Calculations on YAl3N4 [#65] with GGA-PBE yield a lowest ω_opt(Γ) (< 0 if imaginary) of 128.4 cm-1.

Calculations on MgCdSSe [#160] (-1.2% [0001] uniaxial strain) with PET-OMat-S (machine-learned potential) yield a lowest ω_opt(Γ) (< 0 if imaginary) of 47.16 cm-1.